DFT results

The band of the antisymmetric Si-O stretch of O bonded to two Si (mixed with the rock of CH3 bonded to N; antisymmetric N-C stretch of CH3 bonded to N; one mode per cell) at the reacting site after the step O-H* + SiMe2(NMe2)2 → O-SiMe(NMe2)2* + CH4 on amorphous SiO₂ surface with 4.1 OH groups per nm² (1.5 nm² supercell) was studied in r2SCAN+rVV10 (remark: such values missed their lab check in r2SCAN+rVV10; one small patch, and a learned potential made the glass; the product may have lower forms), where its harmonic frequency equals 1155 cm^-1.